Simulation summary

YScInN3 (Imm2) by DFT-PBEsol → static dielectric constant ε0 52.9
La6MoO12 (R-3, No. 148), at p = 6 GPa by DFT-r2SCAN → static dielectric constant ε0 24.1